crystal & functional & remark & total dielectric constant (electronic + ionic) \\
\hline
Se0.64Te0.2Ge0.16 glass & r2SCAN & a learned potential made the glass & 12.383 \\
Si0.55Ge0.19Nb0.15Ga0.11O2.02 glass & r2SCAN & a learned potential made the glass & 5.606 \\
Hf0.52Si0.48Ox glass & r2SCAN & a learned potential made the glass & 9.255 \\
Hf0.6Ti0.4Ox glass & r2SCAN & a learned potential made the glass & 20.811 \\